DFT results

We ran DFT-r2SCAN on P substituting for Si at the (112)[1-10] symmetric tilt grain boundary in C11b MoSi2 (substituting on the most compressed Si site, one solute atom per 0.82 nm²) (remark: not checked against measurements) and found that its segregation energy from substitutional solution in the MoSi2 bulk (negative when the solute is bound) is -0.08 eV.
We ran RPBE on Sb substituting for Si at the coincidence interface of tetragonal MoSi2(110) with Ti-terminated TiN(111) (one solute atom per 0.71 nm², matched at 4:9 surface cells, rotated by 0.1°, TiN strained by 0.9% and 0.6%) (remark: not checked against measurements; an idealized interface, with no sites tried inside the TiN) and found that its impurity segregation energy at the most favourable site with respect to a substitutional lattice site in bulk MoSi2 (negative = exothermic) is -0.54 eV.